First-principles data

At the PBE+U level, orthorhombic CuFeSiO4 in Pnma, orthorhombic shows a cell volume per atom of 11.3 Å³ per atom.
According to revPBE, hexagonal intermetallic PdFe in P-6m2, hexagonal has an electronic DOS in a window of about ±0.2 eV centered on the Fermi energy of 0.913 states/eV per atom, a mean Fermi speed of 3.499 10⁵ m/s, a spin polarization ratio near the Fermi energy of -71.12 % and a highest spin moment of any atom of 2.879 μB. In experiments on PdFe (P4/mmm), the ordered moment is 2.9 μB (for Fe, neutron diffraction).
At the PBE+U level, V4HgO10 in C2/m shows a highest spin moment of any atom of 1.000 μB.
According to PBEsol, tetragonal ordered Hf0.5Zr0.5O2 in P-4m2, tetragonal (uniaxially strained by +3.6% along [001]) has a lattice constant a of 3.556 Å, a cell parameter along the c axis of 5.340 Å, a ρ of 8.206 g/cm³, a mean NN distance of 2.053 Å, a shortest bond length from O to its first coordination sphere of 2.047 Å and a longest O–neighbour distance in the first coordination sphere of 2.059 Å.